Q: What does rev-vdW-DF2 give for ring opening of adsorbed cyclo[CCCHCHCH] to CCHCHCHC* on Mo(110) (remark: this method missed its lab check)?
A: The transition-state energy relative to the adsorbed reactant is 0.83 eV.

Task: estimate the rev-vdW-DF2 result for the reaction cyclo[CH(SiH)CHCHCHCH]* → (Cp)* + SiH* on Co/Si-terminated CoSi(100) (remark: this method missed its lab check).
Answer: transition-state energy relative to the adsorbed reactant 0.78 eV

Task: estimate the r²SCAN+rVV10//rev-vdW-DF2 result for HN(CH₃)₂* dissociation to N(CH₃)₂* + H* at the (111) surface of iridium (remark: the same calculation in rev-vdW-DF2 missed its lab check).
Answer: transition-state energy relative to the adsorbed reactant 1.19 eV and energy of the activated complex relative to the reactant in the gas phase -0.62 eV

Task: estimate the r²SCAN+rVV10//rev-vdW-DF2 result for the elementary step SiH₃* → SiH₂* + H* on Si-terminated MoSi₂(101̄1) (hexagonal phase) (remark: the same calculation in rev-vdW-DF2 missed its lab check).
Answer: transition-state energy relative to the adsorbed reactant 0.00 eV